First-principles data

Zr₃InN (Cmcm, orthorhombic), P_{N}, 1 in 6 by HSE06 => density of electronic states g(E) within roughly 0.4 eV on either side of the Fermi level 0.420 states/eV per atom
Nb₆CN₂ (P312, trigonal), O_{N} (site 2 of 2), 1 in 6 by r²SCAN => density of electronic states g(E) within roughly 0.4 eV on either side of the Fermi level 0.342 states/eV per atom
Ga₂GeBi (I-42d, tetragonal), neutral Va_{Ge}, 32-atom cell by PBEsol => density of electronic states g(E) within roughly 0.4 eV on either side of the Fermi level 0.514 states/eV per atom
La₃Sn₄Bi (I4/mcm, tetragonal), Pb_{Sn}, 1 in 16 by PBEsol => density of electronic states g(E) within roughly 0.4 eV on either side of the Fermi level 0.591 states/eV per atom
RuBi₂O₆ (C2/m, monoclinic), Si_{Bi} (8-fold site), 1 in 8 by PBEsol => density of electronic states g(E) within roughly 0.4 eV on either side of the Fermi level 0.381 states/eV per atom
HfPt6Cu (P4/mmm), neutral H interstitial, 32-atom cell by HSE06 => density of electronic states g(E) within roughly 0.4 eV on either side of the Fermi level 0.572 states/eV per atom
LaPdGaN (P4/nmm, tetragonal), neutral Ga_{Pd}, 32-atom cell by HSE06 => density of electronic states g(E) within roughly 0.4 eV on either side of the Fermi level 0.255 states/eV per atom
Nb₆RuAu (Pm-3, cubic), Ag_{Ru}, 1 in 4 by PBEsol => density of electronic states g(E) within roughly 0.4 eV on either side of the Fermi level 0.925 states/eV per atom
Pt₅Ag₃ (Cmmm, orthorhombic), neutral Pt_{Ag} (next to 4 Ag and 8 Pt), 32-atom cell by BEEF-vdW => density of electronic states g(E) within roughly 0.4 eV on either side of the Fermi level 0.842 states/eV per atom
Mg₂Rh (Cmcm, orthorhombic), neutral Va_{Mg} (12-fold site), 36-atom cell by r2SCAN+D3(BJ)-ATM => density of electronic states g(E) within roughly 0.4 eV on either side of the Fermi level 0.306 states/eV per atom
PtNi₆Ge (P-6m2, hexagonal), neutral Va_{Ni} (site 2 of 2), 24-atom cell by PBEsol => density of electronic states g(E) within roughly 0.4 eV on either side of the Fermi level 1.451 states/eV per atom, spin polarization near the Fermi level -16.61 %, net magnetic moment of the simulation cell (spin only) 3.807 Bohr magnetons, maximum atom-resolved spin moment 0.277 Bohr magnetons
BaIr₂Ga₃ (Cmcm, orthorhombic) by WC => density of electronic states g(E) within roughly 0.4 eV on either side of the Fermi level 0.432 states/eV per atom
Fe4Co4PtNi (P4mm) by r²SCAN => density of electronic states g(E) within roughly 0.4 eV on either side of the Fermi level 0.468 states/eV per atom, spin polarization near the Fermi level -45.49 %, maximum atom-resolved spin moment 3.095 Bohr magnetons
Ru₂Al₃ (I4/mmm, tetragonal) by HSE06 => density of electronic states g(E) within roughly 0.4 eV on either side of the Fermi level 0.200 states/eV per atom
B2 WMo (Pm-3m), Ta substituting for W, 1 in 16 by PBEsol => density of electronic states g(E) within roughly 0.4 eV on either side of the Fermi level 0.528 states/eV per atom
La₂CuZnSi₂ (P-6m2, hexagonal), neutral Si_{Cu}, 24-atom cell by TM => density of electronic states g(E) within roughly 0.4 eV on either side of the Fermi level 0.567 states/eV per atom
Zr2Ta4Mo2Si3Ge (C2) by r²SCAN => density of electronic states g(E) within roughly 0.4 eV on either side of the Fermi level 0.637 states/eV per atom, excess enthalpy over a mechanical mixture of Fmm2 ZrTa₂MoSi₂ and Fmm2 ZrTa₂MoGe₂ 0.495 meV atom⁻¹
LaAg6Al2 (P4/mmm), neutral Ag vacancy (14-fold site), 36-atom cell by OFR2 => density of electronic states g(E) within roughly 0.4 eV on either side of the Fermi level 0.452 states/eV per atom
Ag₂Sn (P-62m, hexagonal) by r²SCAN => density of electronic states g(E) within roughly 0.4 eV on either side of the Fermi level 0.296 states/eV per atom
HfZr₃Sb₂As₂ (P3m1, trigonal), neutral Hf_{Sb} (next to 3 Hf and 3 Zr), 32-atom cell by HSE06 => density of electronic states g(E) within roughly 0.4 eV on either side of the Fermi level 0.423 states/eV per atom
VTa₂NbC₄ (I-4m2, tetragonal), neutral vanadium-on-tantalum antisite (site 1 of 2), 32-atom cell by HSE06 => density of electronic states g(E) within roughly 0.4 eV on either side of the Fermi level 0.320 states/eV per atom
TiNbZn6 (P4/mmm) by r2SCAN+rVV10 => density of electronic states g(E) within roughly 0.4 eV on either side of the Fermi level 0.513 states/eV per atom
Mg₃Gd (Fm-3m, cubic), neutral Va_{Gd}, 32-atom cell by MS0 (remark: not the ground state; doubtful) => density of electronic states g(E) within roughly 0.4 eV on either side of the Fermi level 0.453 states/eV per atom, spin polarization near the Fermi level -2.79 %, net magnetic moment of the simulation cell (spin only) 37.53 Bohr magnetons, maximum atom-resolved spin moment 7.240 Bohr magnetons
MgCr₅Se₈ (I-4m2, tetragonal), Mo_{Cr} (4-fold site), 1 in 10 by SOGGA (remark: doubtful: the average over energy may be far from the value at the Fermi level itself, and can even change the other way) => density of electronic states g(E) within roughly 0.4 eV on either side of the Fermi level 0.348 states/eV per atom, spin polarization near the Fermi level 66.57 %